First-principles data

- rhombohedral NiAgCu$_{5}$ (R3m), (0001)-plane biaxial strain: -1%: SevenNet-l3i5 (machine-learned potential) strain energy per atom 1.824 meV per atom, mean in-plane stress (negative in compression) -2.335 GPa
- cubic K$_{3}$SbO$_{4}$ (P$\bar{4}$3n), (001)-plane biaxial strain: -3%: GGA-PBEsol strain energy per atom 9.743 meV per atom, mean in-plane stress (negative in compression) -2.515 GPa
- orthorhombic SrTaNO$_{2}$ (Ima2), (001)-plane biaxial strain: -1.5%: GGA-PBEsol strain energy per atom 8.666 meV per atom, mean in-plane stress (negative in compression) -6.854 GPa
- tetragonal CuSnSb$_{2}$ (I$\bar{4}$2d), (001)-plane biaxial strain: -0.75%: SevenNet-l3i5 (machine-learned potential) strain energy per atom 0.393 meV per atom, mean in-plane stress (negative in compression) -0.285 GPa
- beta-quartz SiO$_{2}$, uniaxial strain ∥ [0001]: -1.6%: non-SCC DFTB (tight binding) strain energy per atom 0.989 meV per atom, uniaxial stress (+ tensile, − compressive) -1.492 GPa
- Ba3CaAg4Se2Te2F4 (I4mm), +2.4% biaxial strain in the (001) plane, other dimensions held: GGA-PBEsol strain energy per atom 8.982 meV per atom, mean in-plane stress (negative in compression) 2.546 GPa
- wurtzite InN (P6$_{3}$mc), [11$\bar{2}$0]–[1$\bar{1}$00] shear strain: +1.5%: GGA-PBEsol strain energy per atom 0.574 meV per atom, τ 0.790 GPa
- trigonal La$_{2}$GeBr$_{2}$ (P$\bar{3}$m1), [1$\bar{1}$00]–[11$\bar{2}$0] shear strain: +1.12%: r2SCAN+D3(BJ) strain energy per atom 0.291 meV per atom, τ 0.263 GPa
- Cu4Hg2SiGeS4Se4 (P1), -2.4% biaxial strain in the (010) plane, other dimensions held: PET-MAD-S 1.6 (machine-learned potential) strain energy per atom 12.48 meV per atom, mean in-plane stress (negative in compression) -4.167 GPa
- rhombohedral Sb$_{2}$Se$_{2}$Te (R$\bar{3}$m), uniaxial strain ∥ [11$\bar{2}$0]: -2%: r2SCAN+D3(BJ) strain energy per atom 2.357 meV per atom, uniaxial stress (+ tensile, − compressive) -1.323 GPa
- chalcopyrite AgGaSe$_{2}$ (I$\bar{4}$2d), [001]–[110] shear strain: +1.12%: vdW-DF3-opt1 strain energy per atom 0.174 meV per atom, τ 0.209 GPa
- orthorhombic Ca$_{2}$PtAu (Amm2), uniaxial strain ∥ [100]: +2.4%: optB88-vdW (remark: doubtful) strain energy per atom 2.325 meV per atom
- Cd2AuZn3 (R-3m), +2% biaxial strain in the (0001) plane: r²SCAN (remark: doubtful) strain energy per atom 4.627 meV per atom
- tetragonal EuAgTeF (P4/nmm), uniaxial strain ∥ [110]: -3%: MACE-MPA-0 (machine-learned potential) strain energy per atom 3.997 meV per atom, uniaxial stress (+ tensile, − compressive) -1.909 GPa
- rhombohedral Hf$_{2}$V$_{3}$Rh (R$\bar{3}$m), (0001)-plane biaxial strain: +0.5%: PET-OMAD-S (machine-learned potential) strain energy per atom 0.533 meV per atom, mean in-plane stress (negative in compression) 1.060 GPa
- tetragonal Fe$_{6}$InSb (P4/mmm), (001)-plane biaxial strain: +3.6%: HSE (remark: doubtful) strain energy per atom 11.42 meV per atom, mean in-plane stress (negative in compression) 2.462 GPa
- orthorhombic GaAlBi$_{2}$ (Pmm2), (001)-plane biaxial strain: -3%: PET-OMat-S (machine-learned potential) strain energy per atom 11.09 meV per atom, mean in-plane stress (negative in compression) -1.829 GPa
- monoclinic W$_{2}$TiS$_{5}$Te (Cm), (001) plane strained biaxially by +1%, remaining dimensions unchanged: GFN1-xTB (tight binding) (remark: doubtful: it relaxed to a cell whose proportions differ from the given one's by over 8%) strain energy per atom 1.793 meV per atom, mean in-plane stress (negative in compression) 1.592 GPa
- hexagonal Hf$_{2}$S (P6$_{3}$/mmc), -2.4% strain along [1$\bar{1}$00], no Poisson relaxation: GGA-PBEsol strain energy per atom 8.265 meV per atom, uniaxial stress (+ tensile, − compressive) -5.395 GPa
- trigonal Ni$_{5}$AgIn$_{9}$ (P31m), (0001) plane strained biaxially by +2%, remaining dimensions unchanged: r²SCAN (remark: doubtful) strain energy per atom 10.28 meV per atom
- trigonal SrTlO$_{6}$I (P312), -3% strain along [1$\bar{1}$00], no Poisson relaxation: PET-OMAD-S+D3(BJ) (machine-learned potential) strain energy per atom 7.356 meV per atom, uniaxial stress (+ tensile, − compressive) -5.175 GPa
- orthorhombic CoGaGe (Pnma), (001)-plane biaxial strain: -1.5%: MACE-MPA-0 (machine-learned potential) strain energy per atom 3.863 meV per atom, mean in-plane stress (negative in compression) -2.845 GPa
- ε-TiO, (0001) plane strained biaxially by +1.5%, remaining dimensions unchanged: GGA-PBEsol strain energy per atom 7.654 meV per atom, mean in-plane stress (negative in compression) 7.831 GPa
- tetragonal TiMoCo$_{3}$Pt$_{3}$ (P$\bar{4}$m2), (001)-plane biaxial strain: -0.75%: PET-OMat-S (machine-learned potential) strain energy per atom 1.436 meV per atom, mean in-plane stress (negative in compression) -2.254 GPa
- tetragonal Co$_{3}$Al$_{4}$ (I4/mmm), (001)-plane biaxial strain: +1.5%: MEAM (force field) (remark: doubtful: it relaxed to a cell whose proportions differ from the given one's by over 8%) strain energy per atom 4.019 meV per atom, mean in-plane stress (negative in compression) 3.369 GPa
- rhombohedral C$_{4}$F$_{6}$ (R$\bar{3}$m), (0001)-plane biaxial strain: +2%: r2SCAN+D3(BJ) strain energy per atom 0.505 meV per atom, mean in-plane stress (negative in compression) 0.285 GPa
- hexagonal Rb$_{2}$KAs (P6$_{3}$/mmc), (0001)-plane biaxial strain: +0.5%: MACE-MPA-0 (machine-learned potential) strain energy per atom 0.230 meV per atom, mean in-plane stress (negative in compression) 0.170 GPa
- rhombohedral Sr$_{2}$PtAl (R3m), (0001)-plane biaxial strain: +2.4%: r²SCAN (remark: doubtful) strain energy per atom 8.738 meV per atom
- monoclinic Li$_{2}$Au$_{2}$SeS (C2/m), (010)-plane biaxial strain: +1%: GGA-PBEsol strain energy per atom 0.476 meV per atom, mean in-plane stress (negative in compression) 0.359 GPa
- monoclinic ZnV$_{2}$O$_{6}$ (C2), -3% strain along [100], no Poisson relaxation: PET-OMat-S (machine-learned potential) strain energy per atom 2.418 meV per atom, uniaxial stress (+ tensile, − compressive) -1.690 GPa
- rhombohedral Ga$_{5}$Al$_{3}$As$_{8}$ (R3m), uniaxial strain ∥ [11$\bar{2}$0]: +1%: GFN1-xTB (tight binding) strain energy per atom 0.531 meV per atom, uniaxial stress (+ tensile, − compressive) 0.741 GPa
- trigonal Zn$_{6}$STe$_{5}$ (P3m1), (10$\bar{1}$0)-plane biaxial strain: +3%: r²SCAN strain energy per atom 14.38 meV per atom, mean in-plane stress (negative in compression) 2.785 GPa